Simulation summary

* amorphous InGaZnO4 cooled from the melt at 3 K/ps, O atom (bonded to 2 In and 2 Ga; 2.78 Å from the defect) at an O vacancy holding one H (charge -1; as H on metal; the missing O was bonded to 3 Ga; nearest metals Ga at 1.9 Å, Ga at 2.4 Å, Ga at 2.5 Å, Ga at 2.7 Å and Zn at 3.4 Å): HSE06 on r2SCAN geometries (remark: such values missed their lab check; a learned potential made the glass; it may ionize in a larger cell; metals trap two of the electrons, and in HSE06 such forms are almost never as stable as charge +1) quadrupole coupling C_Q of ¹⁷O 3.78 MHz